DFT results

Task: estimate the r2SCAN meta-GGA result for trigonal Hf₁₁Zr₄C₈ (space group P3m1).
Answer: rms electron velocity at the Fermi level 3.10 10⁵ m/s, ω_p (E ∥ a) 3.03 eV, unscreened plasma frequency along b 3.03 eV, ω_p (E ∥ c) 0.40 eV and ratio of the second-smallest to the smallest plasma frequency 7.6

Q: What does r2SCAN meta-GGA give for cubic RbBiInF₆ (space group F4̄3m)?
A: The rms electron velocity at the Fermi level is 3.97 10⁵ m/s, the ω_p (E ∥ a) is 2.41 eV, the unscreened plasma frequency along b is 2.41 eV and the ω_p (E ∥ c) is 2.41 eV.

Task: estimate the r2SCAN meta-GGA result for cubic Cu₃Zn (space group Pm3̄m).
Answer: rms electron velocity at the Fermi level 11.65 10⁵ m/s, ω_p (E ∥ a) 9.14 eV, unscreened plasma frequency along b 9.14 eV and ω_p (E ∥ c) 9.14 eV

Task: estimate the r2SCAN meta-GGA result for TiTaC2 (space group P4/mmm).
Answer: rms electron velocity at the Fermi level 7.57 10⁵ m/s, ω_p (E ∥ a) 6.30 eV, unscreened plasma frequency along b 6.30 eV and ω_p (E ∥ c) 6.39 eV